Calculated properties

PBEsol on HSE06 geometries predicts that Pd on Ga's site in wurtzite GaN [P63mc] (charge -1, spin 1, about Cs symmetry, nucleus: Ga with 4 N at 1.90 to 1.96 Å, 3.24 Å from the atom with the most spin, mean of 2 alike) has a nuclear quadrupole coupling constant (NQCC) of gallium-69 of -12.2 MHz and an integrated spin magnetization in the atom's Voronoi volume of 0.004 electrons.
ωB97M-V/C-PCM//B3LYP-D4 predicts that the aqueous etch step in which H2O cleaves the Ge-Ge bond of Ge(OH)₃-GeH₃ (cluster model of Ge) with assistance from NH₃ (associative attack at 1 molar etchant, with 3 more water molecules included explicitly) (remark: this method missed its lab check) has a product-complex free energy at 25 °C, referenced to the free reactants of 33.5 kJ mol⁻¹.
PBEsol on rescaled r²SCAN geometries gives a free-standing 0.62 nm thick (110) film of CoSi [P213] (12 atomic layers, both faces Si-terminated and cut 0.58 Å above the next Co/Si layer, with 3.7 Cl atoms/nm² adsorbed in an ordered layer on the top face, 300 K, current along [1-10]) (remark: not checked against measurements; functionals differ widely on its moments) a ballistic electrical conductance per unit transverse length of 3.28 G₀/nm, a Sharvin conductance per unit cross section G_Sh/A of 0.410 ×10¹⁵ S/m², a ballistic conductance per unit area normalised by its bulk value of 5.39, a conductivity ratio σ/σ_bulk assuming equal, constant relaxation times of 5.96, a majority-spin ballistic conductance fraction G_maj/(G_maj + G_min) of 60 % and a ballistic conductance relative to the clean film along the same crystal direction of 1.04.
RPBE//rev-vdW-DF2 predicts that adsorbed cyclo[C(CH₂CH₃)(SiI₃)CHCHCHCH] → adsorbed ethylcyclopentadienyl + adsorbed SiI₃ on NiSi(010), Ni/Si-terminated, axes b < a < c (remark: the surface itself rearranges; may include a sideways shift of the top layer, which this method favours) has a transition-state energy relative to the adsorbed reactant of 0.29 eV.
r²SCAN+rVV10 predicts that a short-circuited TiN(111)/Hf₀.₅Zr₀.₅O₂(001)/TiN(111) capacitor with a polar Pca2_1 film and Ti-terminated electrodes (ordered alloy, 8 cation layers thick, TiN (NaCl structure) strained to the film's in-plane lattice, single-domain state, abrupt interfaces, polarization zero at cubic fluorite) (remark: not checked against measurements; the film became distorted at an interface) has an internal electric field along the film normal (positive along the polarization) of -3.1 MV/cm.
r²SCAN molecular dynamics predicts that one impact of a neutral 25 eV Kr atom on clean m-HfO₂(-111) (incidence along the surface normal, impact parameter 0.80 Å with respect to O at 1.2 Å depth and 1.59 Å with respect to Hf at 1.2 Å depth, surface temperature 0 K, depth counted downward from the top host atom) (remark: one trajectory, not a mean) has a projectile d_NN (t = 1.3 fs) of 3.82 Å, a projectile d_NN (t = 9.8 fs) of 3.33 Å, a projectile d_NN (t = 18.4 fs) of 2.89 Å, a projectile d_NN (t = 27 fs) of 2.44 Å, a projectile d_NN (t = 35.7 fs) of 2.01 Å and a projectile d_NN (t = 47.2 fs) of 1.96 Å.
r²SCAN predicts that Cu on Ga's site next to N on As's site in zinc-blende GaAs [F-43m] (charge -2) (remark: such values missed their lab check; one k-point can split like atoms by about 0.3 eV) has an average change in arsenic 3d binding energy from its perfect-crystal value for 3 atoms 3.1 Å from the defect center (initial-state approximation) of -0.89 eV, an average change in arsenic 3d binding energy from its perfect-crystal value for 5 atoms 4.0 Å from the defect center (initial-state approximation) of -0.42 eV and an average change in arsenic 3d binding energy from its perfect-crystal value for 3 atoms 4.7 Å from the defect center (initial-state approximation) of -0.41 eV.
r²SCAN predicts that a defect pair of an aluminum atom occupying a zinc lattice site and a zinc vacancy in zinc blende ZnS (charge -1, Cs symmetry, local vibrational mode: the 3rd highest of 5 found about its light atoms) (remark: the defect has a further local mode, which wasn't calculated) has a kinetic energy distribution (KED) fraction for the Al atom in the defect of 0.56, a mode kinetic energy fraction on S at 2.30 Å from the defect's Al of 0.24, a fractional contribution to the mode's kinetic energy from the larger contributor of 2 sulfur atoms 2.29 Å from the defect's aluminum of 0.09, a KE(S)/KE(mode) for S at 2.29 Å from defect Al (lower ratio of 2 such atoms) of 0.06 and an angular deviation from ⟨111⟩ of the motion of the aluminum atom in the defect of 22 deg.
LAK on r²SCAN geometries predicts that a Zn atom (bonded to 4 O at 1.95 to 1.97 Å) in a-InZnO (In:Zn = 1:3) (sample 6, generated by quenching, no defect introduced) (remark: such values missed their lab check; a learned potential made the glass) has a C_Q(⁶⁷Zn) of 10.6 MHz.
r²SCAN on HSE06 geometries gives a defect pair of substitutional indium and substitutional tellurium in c-Si (charge 0, spin 1/2, about C3v symmetry, nucleus: Si with 4 Si at 2.35 to 2.36 Å, 5.75 Å from the atom with the most spin, mean of 3 alike) (remark: the cell is far too small for this state; the isotropic part lacks core polarization) a ²⁹Si Fermi contact term of -22.2 MHz and a ²⁹Si anisotropic hyperfine parameter b (with A∥ = a + 2b) of -0.25 MHz.
r²SCAN-D4/SMD//B3LYP-D4 gives the aqueous cleavage of the Si-O bond of SiF3-OTi(OH)3 (a cluster model of a silicate of Ti) by OH⁻ (3 further explicit waters, etchant at 1 mol/L, associative path) (remark: this method missed its lab check; includes the metal's uptake of water; the metal may hold too few waters; forms with a further bridge, which can be much lower, were left out) a free energy of the pre-reaction complex with respect to the isolated reactants at 25 °C of -47.8 kJ mol⁻¹, a Gibbs free energy difference ΔG at 25 °C of transition state 1 (Si-O formation accompanied by H transfer) with respect to the sum of the isolated reactants of -33.0 kJ mol⁻¹, a Gibbs free energy at 25 °C of adduct intermediate Int1 referenced to the infinitely separated reactants of -70.0 kJ mol⁻¹, a relative free energy of TS2 at 25 °C (Si-O bond formation, separated reactants taken as zero) of -36.8 kJ mol⁻¹, a ΔG(separated reactants → adduct Int2) at 25 °C of -42.5 kJ mol⁻¹ and a G(INT3, adduct) − G(separated reactants) at 25 °C of -43.5 kJ mol⁻¹.
r²SCAN gives La on Si's site near the interface of SiO2 on Si0.75Ge0.25(001) strained to Si (1.7 Å into the amorphous SiO2 from interface 1, at a site bonded to 4 O, Fermi level at the VBM of Si0.75Ge0.25, against double hcp La and Si) (remark: one site in one model; not checked against measurements) a formation energy of the -1 charge state of 0.02 eV.
ωB97M-V on a saddle from the learned potential OrbMol-v2 gives the gas-phase protolysis RhCl(CO)2 + CH3SH → Rh(CH3S)(CO)2 + HCl (remark: not checked against measurements; DFT didn't confirm this saddle) an E_el(TS) − ΣE_el(isolated reactants) for the singlet path of -20.1 kJ mol⁻¹.
HISS predicts that near-interfacial V_O in an amorphous La₂O₃/SiO₂ bilayer, both layers amorphous (distance to interface 1 = 0.5 Å, in a-La₂O₃, nearest neighbors 2 × La, 1 × Si) (remark: one site in one model; a nearby site is lower; a lower state of another sort isn't counted; not converged with the cell's size; a lower structure may be missing; the same calculation in HSE06 missed its lab check) has an effective correlation energy U for defect charge q = +1 of 0.99 eV.
TASK gives a Si vacancy near the SiO₂/relaxed Si₀.₂₅Ge₀.₇₅(001) interface (1.0 Å into the Si0.25Ge0.75 from interface 1, at a site bonded to 1 Ge + 1 O + 2 Si) (remark: one site in one model; shallow levels aren't counted; a nearby site is lower; a lower state of another sort isn't counted; includes a wider rearrangement of the stack; its rebonding leaves an atom further out short of a bond) an energetically favoured charge state with E_F at the top of the Si₀.₂₅Ge₀.₇₅ valence band of 0.00 e and a most stable defect charge when the Fermi energy is at the bottom of the Si₀.₂₅Ge₀.₇₅ conduction band of -2 e.
r²SCAN+rVV10 gives a dangling bond on an N atom bonded to three Ga, near SiO₂/polar-GaN interfaces (0.8 Å into the GaN from interface 2, the N face, (000-1), of GaN against SiO2, total charge 0, reaction: N-H + H′2 → N-H′ + HH′) (remark: one path at one site in one model; not checked against measurements) a forward barrier height of 2.10 eV, a back-reaction barrier, E_b,rev of 2.10 eV and a reaction energy, ΔE of 0.00 eV.